Formula  Symmetry  Functional  Bulk modulus calculated with the HSE06 hybrid functional [GPa]  Shear modulus calculated with the HSE06 hybrid functional [GPa]  Young's modulus calculated with HSE06 [GPa]
ThOTe  P4/nmm  HSE06  29  25  58
SrPdF4  I4/mcm  HSE06  67  26  69
Ca3SbP  Pm-3m  HSE06  41  30  73
K2PdC2  P-3m1  HSE06  35  16  41
Co5Al3O12  Pc  HSE06  274  174  431
Cu2ZnSiSe4  I-4  HSE06  65  30  78
TlAuF4  I4/mcm  HSE06  18  6  17
ordered Hg0.5Cd0.5Te  R3m  HSE06  40  16  43
MgSnF6  R-3  HSE06  16  27  52
Ca2AlSbO6  P21/c  HSE06  183  106  266
TlScS2  P63/mmc  HSE06  54  30  77
Tl3SbSe3  P213  HSE06  14  7  17